We ran r²SCAN on YMgIn in No. 194 and found that its shear modulus is 44.1 GPa, its E is 105 GPa, its Poisson coefficient is 0.19, its D$_{calc}$ is 5.02 g/cm3, its bulk modulus of elasticity is 56.9 GPa and its A$_{U}$ is 0.21.

When Sr2PdMoO6 in C2/m is calculated with r2SCAN shifted to the HSE06 gap, the n(0) is 2.37, the electronic dielectric constant is 5.63, the refractive index at a wavelength of 589 nm is 2.54, the optical birefringence (λ → ∞) is 0.237, the birefringence Δn at 589 nm is 0.316 and the threshold energy for direct absorption of 1 per micrometer is 2.95 eV.

We ran r²SCAN on SrY$_{3}$Rh$_{8}$ in No. 160 and found that its N_4d(E$_{F}$) of Sr in states/(eV·Sr atom) is 0.21, its N_4d(E$_{F}$) of Y in states/(eV·Y atom) is 0.31 and its N_4d(E$_{F}$) of Rh in states/(eV·Rh atom) is 0.61.

When Ba2SrRhO6 in C2/m is calculated with r²SCAN, the stiffness matrix element C$_{11}$ is 175 GPa, the stiffness matrix element C$_{12}$ is 64.6 GPa, the stiffness matrix element C$_{13}$ is 92.6 GPa, the stiffness matrix element C$_{22}$ is 168 GPa, the stiffness matrix element C$_{23}$ is 92.9 GPa and the stiffness matrix element C$_{33}$ is 145 GPa.

We ran r²SCAN on MnPdGe in No. 189 and found that its V$_{zz}$(Mn) is -0.63 ×10²¹ V/m², its quadrupole asymmetry parameter for manganese is 0.49, its abs(C$_{Q}$) for Mn is 5.06 MHz and its maximum manganese nuclear quadrupole resonance (NQR) frequency is 1.46 MHz.

When monoclinic Cl5RhSr5 in C2/m is calculated with HSE, the calculated minimum direct band gap is 0.55 eV.

We ran r²SCAN on Cu$_{3}$Bi in No. 221 and found that its electronic density of states at the Fermi level N(E$_{F}$) is 0.28 per eV per atom.

We ran r2SCAN+rVV10 on C$_{20}$H$_{13}$BrO$_{2}$S in No. 2 and found that its formation energy from the elements is -0.02 eV atom⁻¹.

We ran r2SCAN+U on MnInF$_{4}$ in No. 2 and found that its bulk modulus divided by modulus of rigidity is 3.58, its longitudinal wave speed c$_{L}$ is 4.90 km s⁻¹, its transverse wave speed c$_{T}$ is 2.21 km s⁻¹, its average sound speed v$_{avg}$ is 2.49 km s⁻¹, its Θ$_{D}$ is 318 K and its minimal lattice thermal conductivity (k$_{min}$) is 0.95 W m-1 K-1.

When ordered Cs$_{0.2}$K$_{0.8}$Cl in No. 71 is calculated with r2SCAN+rVV10, the electron effective mass along a is 0.43 m0, the m$_{e}$* along b is 0.45 m0 and the effective mass of electrons along the crystallographic c axis is 0.47 m0.

We ran r²SCAN on Zr$_{8}$O$_{2}$N in No. 164 and found that its average Bader charge of Zr is 0.62 e, its average Bader charge of O is -1.48 e and its average Bader charge of N is -1.97 e.

When Cs$_{3}$Pb$_{2}$Br$_{9}$ in No. 164 is calculated with r2SCAN+rVV10, the solar absorptivity of the opaque material is 83 %, the daylight transmittance of a 10 nm film is 89 %, the bandwidth of hyperbolic dispersion is 0.00 eV and the ⟨ε$_{2}$^inter⟩ (800–2500 nm) is 3.8.